First-principles data

Task: estimate the DFT-r2SCAN result for the a-SiO$_2$–CaNb interface (remark: a learned potential made the glass).
Answer: effective work function 2.982 eV, work function of the parted electrode 2.731 eV and unrelaxed work of separation 2.747 J/m²

Task: estimate the DFT-r2SCAN result for crystalline CrW on amorphous Al2O3 (remark: a learned potential made the glass; this method failed its lab check).
Answer: effective work function 4.077 eV

Q: What does DFT-r2SCAN give for the a-HfO$_2$–crystalline Mo$_3$AlC$_4$ interface, with 4.5 interfacial O atoms per nm² (remark: a learned potential made the glass; this method failed its lab check)?
A: The effective work function is 4.253 eV.

Task: estimate the DFT-r2SCAN result for the a-HfSiO$_4$–W$_3$Co interface (remark: a learned potential made the glass; this method failed a lab check: effective work function on HfO₂).
Answer: effective work function 4.236 eV

Q: What does DFT-r2SCAN give for the a-ZrO$_2$–crystalline WZrN$_2$ interface, with 2 interfacial O atoms per nm² (remark: a learned potential made the glass; this method failed its lab check)?
A: The effective work function is 3.814 eV.

Q: What does DFT-r2SCAN give for the a-Al$_2$O$_3$–Cr$_3$Cu interface (remark: a learned potential made the glass; this method failed a lab check: effective work function on HfO₂)?
A: The effective work function is 4.064 eV.

Q: What does DFT-r2SCAN give for the a-ZrO$_2$–largely disordered Pb$_3$Ni interface (remark: a learned potential made the glass; this method failed its lab check)?
A: The effective work function is 4.091 eV.

Task: estimate the DFT-r2SCAN result for the a-Al$_2$O$_3$–crystalline CuIr interface, with 4.5 interfacial O atoms per nm² (remark: a learned potential made the glass; this method failed its lab check).
Answer: effective work function 5.991 eV

Task: estimate the DFT-r2SCAN result for the a-ZrO$_2$–crystalline HfTi interface (remark: a learned potential made the glass; this method failed its lab check).
Answer: effective work function 3.793 eV

Task: estimate the DFT-r2SCAN result for the a-HfO$_2$–crystalline Rh$_3$Ir interface, with 7 interfacial O atoms per nm² (remark: a learned potential made the glass; this method failed its lab check).
Answer: effective work function 5.938 eV

Task: estimate the DFT-r2SCAN result for the a-Al$_2$O$_3$–crystalline TiC interface (remark: a learned potential made the glass; this method failed its lab check).
Answer: effective work function 5.102 eV

Q: What does DFT-r2SCAN give for Pt3Tl on amorphous Al2O3 (remark: a learned potential made the glass; this method failed a lab check: effective work function on HfO₂)?
A: The effective work function is 4.721 eV.

Task: estimate the DFT-r2SCAN result for the a-ZrO$_2$–TaSi$_3$ interface (remark: a learned potential made the glass; this method failed a lab check: effective work function on HfO₂).
Answer: effective work function 4.005 eV

Q: What does DFT-r2SCAN give for largely disordered AlZr on amorphous ZrO2 (remark: a learned potential made the glass; this method failed its lab check)?
A: The effective work function is 3.700 eV.

Q: What does DFT-r2SCAN give for Ta3Pt on amorphous HfSiO4 (remark: a learned potential made the glass; this method failed a lab check: effective work function on HfO₂)?
A: The effective work function is 4.270 eV.

Task: estimate the DFT-r2SCAN result for the a-HfSiO$_4$–crystalline Mo$_3$ZrC$_4$ interface, with 4.5 interfacial O atoms per nm² (remark: a learned potential made the glass; this method failed its lab check).
Answer: effective work function 4.395 eV

Q: What does DFT-r2SCAN give for Pt3Co on amorphous SiO2 (remark: a learned potential made the glass)?
A: The effective work function is 5.075 eV, the work function of the parted electrode is 5.374 eV and the unrelaxed work of separation is 0.373 J/m².

Q: What does DFT-r2SCAN give for the a-HfO$_2$–largely disordered Ni$_3$Zr interface, with 7 interfacial O atoms per nm² (remark: a learned potential made the glass; this method failed its lab check)?
A: The effective work function is 4.166 eV.

Q: What does DFT-r2SCAN give for the a-HfO$_2$–crystalline Cr interface, with 4.5 interfacial O atoms per nm² (remark: a learned potential made the glass; this method failed its lab check)?
A: The effective work function is 4.225 eV.

Q: What does DFT-r2SCAN give for the a-Al$_2$O$_3$–crystalline Tc interface, with 4.5 interfacial O atoms per nm² (remark: a learned potential made the glass; this method failed its lab check)?
A: The effective work function is 4.913 eV.

Task: estimate the DFT-r2SCAN result for crystalline Zr3Hf on amorphous HfO2 with 4.5 O/nm² between them (remark: a learned potential made the glass; this method failed its lab check).
Answer: effective work function 3.478 eV

Q: What does DFT-r2SCAN give for the a-SiO$_2$–Ru$_3$Be interface (remark: a learned potential made the glass)?
A: The effective work function is 4.382 eV and the work function of the parted electrode is 4.580 eV.

Q: What does DFT-r2SCAN give for the a-HfSiO$_4$–crystalline PdZn interface (remark: a learned potential made the glass; this method failed its lab check)?
A: The effective work function is 4.792 eV.

Q: What does DFT-r2SCAN give for the a-ZrO$_2$–crystalline Zr$_3$NbC$_4$ interface (remark: a learned potential made the glass; this method failed its lab check)?
A: The effective work function is 3.931 eV.